First-principles data

Task: estimate the HISS result for hexagonal WMoIr3Co3 (P-6m2, No. 187).
Answer: D(E) averaged from about 0.4 eV below to about 0.4 eV above E_F 0.247 states/eV per atom, spin polarization P close to the Fermi level 34.59 % and maximum site-projected spin moment 2.067 μ_B

Task: estimate the hybrid DFT (HSE06) result for the point defect S_O (site 2 of 3) in monoclinic BaNbP2O8 (C2/m, No. 12) (on 1 of 24 sublattice sites) (remark: doubtful: the average over energy may be far from the value at the Fermi level itself, and can even change the other way).
Answer: D(E) averaged from about 0.4 eV below to about 0.4 eV above E_F 0.174 states/eV per atom

Task: estimate the DFT (r2SCAN) result for trigonal ZrWMo2S8 (P3m1, No. 156).
Answer: D(E) averaged from about 0.4 eV below to about 0.4 eV above E_F 0.133 states/eV per atom

Q: What does DFT (PBEsol) give for tetragonal Mn2IrCo2NiGa2 (P-4m2, No. 115)?
A: The D(E) averaged from about 0.4 eV below to about 0.4 eV above E_F is 0.545 states/eV per atom, the spin polarization P close to the Fermi level is 30.71 % and the maximum site-projected spin moment is 3.067 μ_B.

Task: estimate the hybrid DFT (HSE06) result for the point defect In_Ga in tetragonal BaAu2GaGe (I-4m2, No. 119) (with 20% indium).
Answer: D(E) averaged from about 0.4 eV below to about 0.4 eV above E_F 0.409 states/eV per atom

Q: What does DFT (LDA) give for trigonal Ti23SbAl8C16 (P3m1, No. 156)?
A: The D(E) averaged from about 0.4 eV below to about 0.4 eV above E_F is 0.351 states/eV per atom.

Q: What does DFT (r2SCAN) give for the point defect Mn_Al in B2 iron monoaluminide (on 1 of 16 sublattice sites) (remark: doubtful)?
A: The D(E) averaged from about 0.4 eV below to about 0.4 eV above E_F is 0.591 states/eV per atom, the spin polarization P close to the Fermi level is -25.81 %, the total magnetization of the cell is 15.12 μ_B and the maximum site-projected spin moment is 2.777 μ_B.

Q: What does hybrid DFT (HSE06) give for the point defect Ga_Au (next to 9 Au and 3 Sn) in ζ′-Au5Sn (on 1 of 20 sublattice sites) (remark: doubtful)?
A: The D(E) averaged from about 0.4 eV below to about 0.4 eV above E_F is 0.222 states/eV per atom.

Task: estimate the DFT (r2SCAN) result for orthorhombic IrNi5PtAg (I2_12_12_1, No. 24).
Answer: D(E) averaged from about 0.4 eV below to about 0.4 eV above E_F 1.009 states/eV per atom, spin polarization P close to the Fermi level -46.77 % and maximum site-projected spin moment 0.921 μ_B

Task: estimate the OFR2 result for hexagonal URuSn (P-62m, No. 189).
Answer: D(E) averaged from about 0.4 eV below to about 0.4 eV above E_F 1.335 states/eV per atom, spin polarization P close to the Fermi level 55.41 % and maximum site-projected spin moment 1.586 μ_B

Task: estimate the DFT (r2SCAN) result for the point defect Ni_Fe (16-fold site) in cubic HfFe5 (F-43m, No. 216) (on 1 of 20 sublattice sites).
Answer: D(E) averaged from about 0.4 eV below to about 0.4 eV above E_F 0.555 states/eV per atom, spin polarization P close to the Fermi level -41.20 %, total magnetization of the cell 44.8 μ_B and maximum site-projected spin moment 3.050 μ_B

Q: What does HISS give for Al substituting for Ni (site 1 of 2) in HfTaNi6 (P-6m2) (1 in 18)?
A: The D(E) averaged from about 0.4 eV below to about 0.4 eV above E_F is 0.284 states/eV per atom.